An inhibitor layer of octylphosphonic acid (bound by OctPO3H2 + OH* → PC8H18O3* + H2O) on a-SiO2 slab with 4.1 surface OH per nm² (1.45 nm² periodic slab, molecular surface concentration 0.7 nm⁻²) was studied in r²SCAN+rVV10 (remark: one patch of a glass that a learned potential made; the slab has a lower form), where its mean length of the O-Si bonds to the surface equals 1.64 Å, its mean Bader charge of a molecule's largest adsorbed fragment equals -0.82 e and its change in the cell's dipole moment from the uninhibited surface (positive if its positive end points outward) equals 0.20 e Å.